First-principles data

rock-salt CeO, (001) surface plane, 9.8 Å slab | MACE-MPA-0 (machine-learned potential) | surface energy 0.92 J m-2
Ti3Zn3N (Fd-3m), Sn substituting for Ti, 1 in 12 | DFT (r2SCAN) | energy of substitution 2.99 eV
orthorhombic Pd3Cu5 (Cmmm), neutral point defect V_Cu (site 2 of 3), Cu-rich case, periodic cell with 32 atoms | r²SCAN+D3(BJ) (remark: doubtful: it includes the strain energy of another functional's geometry) | formation energy 1.48 eV
Li2ZnSiS4 (C2) | hybrid DFT (HSE06) | E_onset (α = 10 μm⁻¹) 5.197 eV | 589 nm reflectivity 14.79 % | index of refraction n for 589 nm light 2.250 | k at 589 nm 0.000 | index of refraction n for 193 nm light 3.058 | k at 193 nm 1.393
monoclinic ordered Sc2Sn0.5Ge0.5Se (P2/m) | DFT-PBEsol | ρ 5.203 g/cm^3 | average nearest-neighbour interatomic distance 2.735 Å | mean bond length at the Ge site for 6-fold coordination 2.726 Å | mean bond length at the Sn site for 6-fold coordination 2.820 Å
orthorhombic Ba4BiTeO (Cmcm), neutral point defect V_Ba (13-fold site), periodic cell with 28 atoms | r²SCAN+SOC | mean density of states in a window of roughly ±0.4 eV centred on E_F 0.451 states/eV per atom
TaWSi4 (P4/mmm), (110) surface, 11.4 Å film | hybrid DFT (HSE06) | mean density of states in a window of roughly ±0.2 eV centred on E_F 0.405 states/eV per atom
cubic TiCo2Si (Fm-3m), (110) surface plane, 6.0 Å slab | vdW-DF2 | mean density of states in a window of roughly ±0.2 eV centred on E_F 0.798 states/eV per atom | maximum spin magnetic moment on a single atom 0.002 μ_B
triclinic ordered GaTe0.375S0.625 (P1), point defect Se_S (site 4 of 5), 1 out of 10 | r²SCAN+D3(BJ) | energy of substitution 0.18 eV
rhombohedral Zn2In2O5 (R3m), (11-20) surface plane, 6.9 Å slab | hybrid DFT (HSE06) | calculated lowest direct bandgap 2.433 eV
monoclinic ordered Ga0.75Al0.25As (P21), point defect Ge_Ga (site 3 of 3), 1 out of 12 | r²SCAN+SOC (remark: doubtful: it includes the strain energy of another functional's geometry) | energy of substitution 1.21 eV
trigonal SiBiTe3 (P-31m), ultrathin sheet, layer count 1 | SevenNet-0+D3(BJ) (machine-learned potential) | cleavage energy 0.31 J m-2
tetragonal YPdGa2Al4 (P4/mmm) | DFT (r2SCAN) | unit-cell edge length a 4.174 Å | unit-cell parameter c 8.294 Å
orthorhombic Ca2PF (Pmmn), (010) surface plane, 10.6 Å slab | DFT (r2SCAN) | calculated lowest direct bandgap 0.260 eV
monoclinic NaLiMnI2Br2 (C2) | DFT (LDA) (remark: doubtful: it includes the strain energy of another functional's geometry) | ΔE_f -1.15 eV atom⁻¹
monoclinic K2CdCl4 (C2/m), (100) surface plane, 5.7 Å slab | DFT-PBEsol | electron affinity 2.09 eV
tetragonal LaIr2B2N (I4/mmm), point defect Pb_Ir, 1 out of 10 | r²SCAN+SOC | energy of substitution 4.40 eV
Mo2RuNi, (100) film, about 8 Å thick ({110} on the underlying tetragonal axes), with Cu for the outermost Ni | DFT-PBEsol | work function 4.47 eV
RuWO5 (Amm2), neutral Ru vacancy, 28-atom cell | DFT (r2SCAN) | mean density of states in a window of roughly ±0.4 eV centred on E_F 0.235 states/eV per atom
orthorhombic La2IrIn8 (Cmmm) | MS0 | mean density of states in a window of roughly ±0.4 eV centred on E_F 0.386 states/eV per atom
Sc6SiSe3S2 (C2/m), (010) surface, 5.6 Å film | DFT-PBEsol | calculated electronic band gap 0.00 eV
Ca6PdBi2 (P-62m) | BEEF-vdW | mean density of states in a window of roughly ±0.2 eV centred on E_F 0.718 states/eV per atom
orthorhombic Rh5GaS8 (F222), point defect N_S (next to 1 Ga and 3 Rh), 1 out of 16 | r²SCAN+rVV10 | energy of substitution 2.53 eV
Ni3Sn2Sb2 (Cm) | hybrid DFT (HSE06) | calculated electronic band gap 0.00 eV